NiTi (Imma) by r2SCAN -> net magnetic moment μ 0.00 μB/atom